Computed values

When ordered Zr0.25Ti0.75CoGe (Pm, no. 6) is calculated with PBEsol, the theoretical band-gap energy is 0.00 eV.

We ran PBEsol+DMFT on a neutral Li vacancy (site 4 of 4) in Li4NbFe3O12 (P2) (40-atom cell) (remark: not the ground state) and found that its largest long-lived d-shell local moment in the paramagnetic state is 2.826 Bohr magnetons and its largest equal-time local magnetic moment of any d shell is 3.092 Bohr magnetons.

When the (10-10) surface of CaCuBi (P63mc) (11.9 Å film) is calculated with PBEsol, the theoretical band-gap energy is 0.00 eV.

We ran r2SCAN on ordered Mg0.5Cd0.5S0.75Se0.25(010) surface (Cm, no. 8) (6.2 Å thin film) and found that its CBM depth below vacuum is 3.38 eV.